{"compound": "am-InGaZnO4", "system": "O atom (bonded to 1 In, 1 Ga and 2 Zn; to 1 In, 1 Ga and 1 Zn without the defect; 2.80 Å from the defect) at interstitial H (charge -1; as a hydroxyl; nearest metals Ga at 2.4 Å, Ga at 2.6 Å, Zn at 2.9 Å, In at 2.9 Å and Zn at 3.0 Å)", "method": "r2SCAN", "remark": "not checked against measurements; a learned potential made the glass; it may ionize in a larger cell; metals trap two of the electrons, and in HSE06 such forms are almost never as stable as charge +1; includes a lasting rearrangement of the glass; without the cell's charged background, about 0.2 eV higher per unit of positive charge; with the core hole its sign may differ", "initial-state O 1s core-level shift (CLS) from the mean O binding energy in the defect-free film [eV]": -0.07, "O 1s BE shift (initial state only, same atom, defective minus pristine) [eV]": 0.12}